Formula	Symmetry	System	Functional	V<sub>rel</sub>(pair) − ΣV_rel(isolated defects) [Å^3]	Maximum displacement d<sub>max</sub> of the host atoms [Å]	net Bader charge of boron [e]	Nearest B–Cu separation [Å]	net Bader charge of nitrogen [e]	Nearest N–Cu separation [Å]
Cu	Fm-3m	B-N pair (interstitial B and interstitial N), 108-site supercell, 2.87 Å apart, sharing 2 host neighbours, B beside 6 Cu, N beside 6 Cu	r2SCAN meta-GGA	0.3	0.28	-0.23	1.90	-1.19	1.89